Computed values

- cubic TaV4Cr [F-43m, #216], molybdenum substituting for tantalum, substitution level 1/4: DFT (PBEsol) DOS within ~0.4 eV of E_F 0.758 states/eV per atom